| formula | space group | method | remark | electron effective mass [m₀] |
|---|---|---|---|---|
| Pb2CdSSe2 | P-3m1, trigonal | r²SCAN | doubtful | 0.25 |
| LiAgAl2Te4 | I-4, tetragonal | mBJ | - | 0.25 |